Within HSE06, InB3N4 (Amm2) (-0.75% biaxial strain in the (010) plane) (remark: doubtful: two programs disagree under PBEsol) is found to have an electron effective mass of 0.84 m0.
Mo3Co2Ni (P-6m2) (on the lattice of Mo3Ru2Ni) was studied in HSE06, where its calculated E_gap equals 0.00 eV.
Ag2NiGeSe4 (I-4) (spins alternating (001) planes) was studied in PBEsol, where its D(E) averaged from about 0.4 eV below to about 0.4 eV above E_F equals 0.611 states/eV per atom, its maximum site-projected spin moment equals 0.374 μ_B and its energy with respect to the ferromagnetically initialized state equals -0.34 meV per Ni atom.
Within MACE-MPA-0 (machine-learned potential), Cu4ZrSnO6 (Cm) (remark: without LO-TO splitting) is found to have a highest optical phonon frequency at Γ of 621 cm⁻¹.
C10H8Br2F2Sb2Pt (P-1) (+2% biaxial strain in the (100) plane) was studied in HSE06+D3, where its calculated E_gap equals 0.91 eV.
SrMoS4 (I41/amd) (+4.5% biaxial strain in the (001) plane, other dimensions held) was studied in HSE06, where its calculated minimum direct band gap equals 2.103 eV, its harmonic mean of the directional hole effective masses equals 2.049 m0, its total energy per atom referenced to zero strain equals 12.65 meV/atom and its mean in-plane normal stress in the tension-positive convention equals 1.390 GPa.
Ca2LaTaO6 (R-3) was studied in r²SCAN, where its bulk elastic modulus equals 135 GPa.
Within r2SCAN+SOC, cobalt(II) selenide (I4/m) is found to have a D(E) averaged from about 0.2 eV below to about 0.2 eV above E_F of 0.737 states/eV per atom.
Within MACE-MPA-0 (machine-learned potential), Co7Pd (Imm2) is found to have a frequency of the lowest Γ-point optical mode (negative values denote imaginary frequencies) of 96.75 cm⁻¹.
Sn2SeTe (Pmn2_1) was studied in r2SCAN+rVV10, where its cell volume per atom equals 29.9 Å3/atom.
Within r²SCAN, MgPb2ZnTe4 (P3m1) is found to have a crystallographic density D_x of 5.512 g/cc, an average nearest-neighbour interatomic distance of 2.826 Å, an a-axis length of 4.475 Å, a lattice constant c of 17.62 Å and an average Pb-site bond length (4 nearest neighbors) of 3.173 Å.
LaAu4Al3 (P4/mmm) (on the lattice of LaAu4Ga3) was studied in PET-OMAD-S (machine-learned potential), where its Hill-averaged shear modulus G_H equals 25.32 GPa, its VRH-averaged elastic modulus E equals 69.98 GPa, its C11 equals 135.0 GPa, its C12 equals 66.30 GPa, its C13 equals 83.75 GPa and its C33 equals 161.5 GPa.
Within r²SCAN, high-pressure orthorhombic iron tetraphosphide (remark: doubtful) is found to have a harmonic mean of the directional hole effective masses of 0.865 m0.
Within LDA, MoRh (P4/mmm) (-2.4% biaxial strain in the (001) plane, other dimensions held) is found to have a D(E) averaged from about 0.2 eV below to about 0.2 eV above E_F of 0.521 states/eV per atom and a Fermi velocity averaged over the Fermi surface of 7.452 10⁵ m/s.
Within PBEsol, Hf5TaSiC3 (P3m1) is found to have a cell volume per atom of 15.6 Å3/atom.
Ga2Al3P5 (R3m) (+1.2% uniaxial strain along [11-20]) was studied in r²SCAN, where its mean transverse normal strain equals -0.279 %.